glassy GeS2, reaction S-S + HCl → S-Cl + H-S of one molecule with one S-S bond, at one 2.06 Å bond picked for a low transition state, with the attacked S bonded to 1 S and 1 Ge, and the leaving S to 2 S at an angle of 107° to the bond by transition-state theory on r2SCAN+rVV10 (remark: not checked against measurements; a learned potential made the glass; the highest of 3 saddles; a higher saddle may lie on the way; no tunnelling or back reaction) -> log10(A/s⁻¹) at 25 °C (ZPE term included in A) 12.3, lg k at 400 °C (rate constant k in s⁻¹, reactant molecule already beside the bond) 2.8, reaction rate per bond at 400 °C in equilibrium with a gas reservoir at 1 bar (log10 of the value in s⁻¹) -2.6, log10(A/s⁻¹) at 400 °C (ZPE term included in A) 12.0, lg k at 900 °C (rate constant k in s⁻¹, reactant molecule already beside the bond) 6.7, reaction rate per bond at 900 °C in equilibrium with a gas reservoir at 1 bar (log10 of the value in s⁻¹) 1.0
hydrogenated amorphous silicon (a-Si:H) containing 10% hydrogen (H12Si108 supercell), reaction Si-H + NH3 → Si-NH2 + H2 of one molecule with one Si-H bond, one 1.51-Å bond chosen because its product lies low, the Si under attack bonded to 1 H and 3 Si, the departing H to 1 Si by transition-state theory on r2SCAN+rVV10 (remark: not checked against measurements; a learned potential made the glass; the highest of 2 saddles; no tunnelling or back reaction) -> log10(A/s⁻¹) at 25 °C (ZPE term included in A) 14.0, lg k at 400 °C (rate constant k in s⁻¹, reactant molecule already beside the bond) 6.6, log10(A/s⁻¹) at 400 °C (ZPE term included in A) 12.5, lg k at 900 °C (rate constant k in s⁻¹, reactant molecule already beside the bond) 8.7, log10(A/s⁻¹) at 900 °C (ZPE term included in A) 12.0
low-density non-crystalline SiO2, reaction Si-O + H2 → Si-H + H-O of one molecule with one Si-O bond, one scissile bond of 1.63 Å selected for a low-lying transition state, with 4 O around the target Si and 2 Si around the leaving O, whose other bond is at 125° to it by transition-state theory on r2SCAN+rVV10 (remark: not checked against measurements; the glass is a bond-switching model; no tunnelling or back reaction) -> log10(A/s⁻¹) at 900 °C (ZPE term included in A) 9.0
glassy Al3O3N, reaction Al-N + NH3 → Al-NH2 + H-N of one molecule with one Al-N bond, at one 1.88 Å bond picked for a low transition state and for a low product, with the attacked Al bonded to 4 O and 1 N, and the leaving N to 4 Al at angles of 89°, 109° and 110° to the bond by transition-state theory on r2SCAN+rVV10 (remark: not checked against measurements; a learned potential made the glass; other bonds change too; includes the molecule's move from another atom, where it may react more easily; the attacked bond doesn't fully break; no tunnelling or back reaction) -> log10(A/s⁻¹) at 25 °C (ZPE term included in A) 14.9, log10(A/s⁻¹) at 400 °C (ZPE term included in A) 13.8, log10(A/s⁻¹) at 900 °C (ZPE term included in A) 13.5
amorphous SiOₓ with x = 1.5 (modelled as Si44O66), reaction Si-O + NH3 → Si-NH2 + H-O of one molecule with one Si-O bond, at one 1.61 Å bond picked as typical, with the attacked Si bonded to 4 O, and the leaving O to 2 Si at an angle of 165° to the bond by transition-state theory on r2SCAN+rVV10 (remark: not checked against measurements; the glass is a bond-switching model; other bonds change too; includes the molecule's move from another atom, where it may react more easily; no tunnelling or back reaction) -> log10(A/s⁻¹) at 25 °C (ZPE term included in A) 13.7, lg k at 400 °C (rate constant k in s⁻¹, reactant molecule already beside the bond) -6.2, log10(A/s⁻¹) at 400 °C (ZPE term included in A) 13.2, lg k at 900 °C (rate constant k in s⁻¹, reactant molecule already beside the bond) 1.9, log10(A/s⁻¹) at 900 °C (ZPE term included in A) 13.0
methyl-terminated OSG (SiCOH) with Me/Si ≈ 0.33 (Si30C10O55H30 cell), reaction Si-O + CH3OH → Si-OCH3 + H-O of one molecule with one Si-O bond, attack on Si bonded to 4 O, cleaving one typical 1.6 Å bond to O that bridges 2 Si at 147° by transition-state theory on r2SCAN+rVV10 (remark: not checked against measurements; the glass is a bond-switching model; leaves out any barrier to the bond's final parting; no tunnelling or back reaction) -> log10(A/s⁻¹) at 25 °C (ZPE term included in A) 13.7, lg k at 400 °C (rate constant k in s⁻¹, reactant molecule already beside the bond) -2.8, reaction rate per bond at 400 °C in equilibrium with a gas reservoir at 1 bar (log10 of the value in s⁻¹) -8.6, log10(A/s⁻¹) at 400 °C (ZPE term included in A) 12.7, lg k at 900 °C (rate constant k in s⁻¹, reactant molecule already beside the bond) 3.5, reaction rate per bond at 900 °C in equilibrium with a gas reservoir at 1 bar (log10 of the value in s⁻¹) -3.1